First-principles data

At the HSE06 level, Ru in an interstitial position in gallium nitride (GaN) (charge +1, spin 1/2, about Cs symmetry, nucleus: Ga with 4 N at 1.83 to 2.08 Å and 1 Ru at 2.28 Å, 2.28 Å from the atom with the most spin) (remark: this charge is never the stable one) shows a ⁶⁹Ga quadrupolar coupling constant CQ of -69.8 MHz, an EFG asymmetry (Vxx − Vyy)/Vzz of 0.14, a site spin magnetisation (Voronoi-cell integration) of -0.004 electrons, a s-orbital spin population in the atom's PAW sphere of -0.002 electrons, a p contribution to the site's PAW-sphere spin magnetisation of -0.002 electrons and a d-projected spin magnetization within the atom's PAW sphere of -0.001 electrons.
At the DD-PBE0 on HSE06 geometries level, W substituting for Ga in β-gallium oxide (space group C2/m) (charge +1, spin 1, on the Ga site with 6 O at a mean 2.00 Å, about C1 symmetry, nucleus: Ga with 4 O at 1.82 to 1.87 Å, 3.36 Å from the atom with the most spin) shows a ⁶⁹Ga quadrupolar coupling constant CQ of 19.4 MHz and a site spin magnetisation (Voronoi-cell integration) of 0.006 electrons.